Calculated properties

We ran harmonic transition-state theory on r²SCAN+rVV10//rev-vdW-DF2 on the reaction MoH2Cp2* → MoHCp2* + H* on Si-terminated hexagonal MoSi2(10-11) (remark: the same calculation in rev-vdW-DF2 missed its lab check on barriers) and found that its base-10 logarithm of the forward reaction rate constant in s⁻¹ at 200 °C is 11.0, its base-10 logarithm of the forward reaction rate constant in s⁻¹ at 300 °C is 11.3, its base-10 logarithm of the forward reaction rate constant in s⁻¹ at 400 °C is 11.4 and its log₁₀ of the surface reaction probability per collision from the gas phase at 300 °C is 0.0.
When the surface dissociation step HCO* + * → CH* + O* on Al/Co-terminated CoAl(110) is calculated with harmonic transition-state theory on rev-vdW-DF2 (remark: this method missed its lab check on barriers), the base-10 logarithm of the forward reaction rate constant in s⁻¹ at 200 °C is 8.3, the base-10 logarithm of the forward reaction rate constant in s⁻¹ at 300 °C is 9.1, the base-10 logarithm of the forward reaction rate constant in s⁻¹ at 400 °C is 9.7 and the log10 of the reverse reaction rate per site in s⁻¹ at unit coverages and 300 °C is 2.2.
When the reaction Ru(Me-amd)2* + O* → Ru(CH3NC(CH3)NCH2)(Me-amd)* + OH* on Ru(10-11) (Me-amd: N,N'-dimethylacetamidinate) is calculated with harmonic transition-state theory on r²SCAN+rVV10//rev-vdW-DF2 (remark: the same calculation in rev-vdW-DF2 missed its lab check on barriers), the log10 k_fwd (s⁻¹ per site, unit coverages) at 200 °C is 0.7, the log10 k_fwd (s⁻¹ per site, unit coverages) at 300 °C is 2.8, the log10 k_fwd (s⁻¹ per site, unit coverages) at 400 °C is 4.3 and the log10 of the reverse reaction rate per site in s⁻¹ at unit coverages and 300 °C is 3.6.
We ran harmonic transition-state theory on RPBE//rev-vdW-DF2 on the reaction RhCl(CO)2* → Rh(CO)2* + Cl* on Rh(111) precovered with 6.0 H per nm² (1.01 nm² cell) (remark: may be too fast, as any rise to the separated fragments isn't counted) and found that its base-10 logarithm of the forward reaction rate constant in s⁻¹ at 200 °C is 10.0, its base-10 logarithm of the forward reaction rate constant in s⁻¹ at 300 °C is 10.4, its base-10 logarithm of the forward reaction rate constant in s⁻¹ at 400 °C is 10.7 and its log10(reaction probability per collision from the gas) at 300 °C, site blocking by the layer ignored is 0.0.
When the reaction Ni(acac)* → Ni(CH3C(O)CHC(CH2)O)* + H* on Si-terminated NiSi2(111) (acac: acetylacetonate) is calculated with harmonic transition-state theory on RPBE//rev-vdW-DF2 (remark: the barrier may be far too high, as the path may not begin at the reactant's lowest pose), the base-10 logarithm of the forward reaction rate constant in s⁻¹ at 200 °C is 1.6, the base-10 logarithm of the forward reaction rate constant in s⁻¹ at 300 °C is 3.6, the base-10 logarithm of the forward reaction rate constant in s⁻¹ at 400 °C is 5.1 and the log10 of the reverse reaction rate per site in s⁻¹ at unit coverages and 300 °C is 3.2.
When the reaction Ir(C2H4)2(acac)* → Ir(C2H4)(acac)* + C2H4* on Ir(211) (acac: acetylacetonate) is calculated with harmonic transition-state theory on rev-vdW-DF2 (remark: this method missed its lab check on barriers; it probably has a faster way to split; DFT didn't follow the whole path), the base-10 logarithm of the forward reaction rate constant in s⁻¹ at 200 °C is 11.0, the base-10 logarithm of the forward reaction rate constant in s⁻¹ at 300 °C is 11.5, the base-10 logarithm of the forward reaction rate constant in s⁻¹ at 400 °C is 11.9, the log10 of the reverse reaction rate per site in s⁻¹ at unit coverages and 300 °C is -11.3 and the log₁₀ of the surface reaction probability per collision from the gas phase at 300 °C is 0.0.
We ran harmonic transition-state theory on rev-vdW-DF2 on the dissociation of adsorbed HN(CH3)2 into adsorbed N(CH3)2 and H on Mo(110) (remark: this method missed its lab check on barriers) and found that its base-10 logarithm of the forward reaction rate constant in s⁻¹ at 200 °C is 6.0, its base-10 logarithm of the forward reaction rate constant in s⁻¹ at 300 °C is 7.2, its base-10 logarithm of the forward reaction rate constant in s⁻¹ at 400 °C is 8.0, its log10 of the reverse reaction rate per site in s⁻¹ at unit coverages and 300 °C is -0.5 and its log₁₀ of the surface reaction probability per collision from the gas phase at 300 °C is 0.0.
When the surface dissociation step CH2NC(CH3)NC* + * → CHNC(CH3)NC* + H* on Co/Si-terminated CoSi(100) is calculated with harmonic transition-state theory on optB88-vdW//rev-vdW-DF2 (remark: the same calculation in rev-vdW-DF2 missed its lab check on barriers), the base-10 logarithm of the forward reaction rate constant in s⁻¹ at 200 °C is 5.3, the base-10 logarithm of the forward reaction rate constant in s⁻¹ at 300 °C is 6.6, the base-10 logarithm of the forward reaction rate constant in s⁻¹ at 400 °C is 7.6 and the log10 of the reverse reaction rate per site in s⁻¹ at unit coverages and 300 °C is 9.3.
We ran harmonic transition-state theory on RPBE//rev-vdW-DF2 on the reaction Mo(N(CH3)2)4* + H* → Mo(N(CH3)2)3* + HN(CH3)2* on Si-terminated Mo3Si(110) (remark: an adsorbed state has a lower form, perhaps behind a barrier; the program warned about an electronic state; only an estimate, as no saddle converged) and found that its log10 k_fwd (s⁻¹ per site, unit coverages) at 200 °C is -1.9, its log10 k_fwd (s⁻¹ per site, unit coverages) at 300 °C is 0.8 and its log10 k_fwd (s⁻¹ per site, unit coverages) at 400 °C is 2.8.
When the reaction Al(CH3)(Cp)* → Al(CH3)* + (Cp)* on Al-terminated Al3Ti(110) is calculated with harmonic transition-state theory on rev-vdW-DF2 (remark: this method missed its lab check on barriers), the base-10 logarithm of the forward reaction rate constant in s⁻¹ at 200 °C is 10.3, the base-10 logarithm of the forward reaction rate constant in s⁻¹ at 300 °C is 10.8, the base-10 logarithm of the forward reaction rate constant in s⁻¹ at 400 °C is 11.1 and the log10 of the reverse reaction rate per site in s⁻¹ at unit coverages and 300 °C is 8.9.
When the reaction between the adsorbates Ti(N(CH3)2)2Cl2 and AlCl3 that leaves Ti(N(CH3)2)2Cl and AlCl4 bound to the aluminum-terminated (110) face of gamma-TiAl is calculated with harmonic transition-state theory on optB88-vdW//rev-vdW-DF2 (remark: the same calculation in rev-vdW-DF2 missed its lab check on barriers; further bonds break past the saddle), the log10 k_fwd (s⁻¹ per site, unit coverages) at 200 °C is 2.1, the log10 k_fwd (s⁻¹ per site, unit coverages) at 300 °C is 4.0, the log10 k_fwd (s⁻¹ per site, unit coverages) at 400 °C is 5.2 and the log10 of the reverse reaction rate per site in s⁻¹ at unit coverages and 300 °C is 7.0.
When the decomposition of adsorbed CH3C to adsorbed CH2C and adsorbed H on silicon-terminated TiSi(210) (indexed with b < c < a) is calculated with harmonic transition-state theory on rev-vdW-DF2 (remark: this method missed its lab check on barriers), the base-10 logarithm of the forward reaction rate constant in s⁻¹ at 200 °C is 7.7, the base-10 logarithm of the forward reaction rate constant in s⁻¹ at 300 °C is 8.7, the base-10 logarithm of the forward reaction rate constant in s⁻¹ at 400 °C is 9.4 and the log10 of the reverse reaction rate per site in s⁻¹ at unit coverages and 300 °C is 10.4.